First-principles data

* Pca2_1 HfO2 with 12.5 cat.% La clustered on adjacent cation sites and compensating V_O on 3.12% of O sites, zero stress, Hf28La4O62 supercell, homogeneous polarization switching via the tetragonal phase: DFT (LDA) (remark: the same calculation in r2SCAN+rVV10 missed its lab check; the polar phase is strongly distorted; real films switch at far lower fields) intrinsic coercive field from the maximum slope of the switching path, forward 3.8 MV/cm, backward intrinsic coercive field (maximum-slope estimate from the switching path) 3.5 MV/cm
* polar o-Hf0.5Zr0.5O2 with 6.25% of the cations replaced by Sn, (001) epitaxial film, biaxial strain of -2%, alloy modelled by one Hf15Zr15Sn2O64 SQS, spatially uniform switching where the spacer layers turn polar and the polar layers turn into spacers: DFT-PBEsol (remark: the same calculation in r2SCAN+rVV10 missed its lab check; real films switch at far lower fields) intrinsic coercive field from the maximum slope of the switching path, forward 15.3 MV/cm, backward intrinsic coercive field (maximum-slope estimate from the switching path) 15.2 MV/cm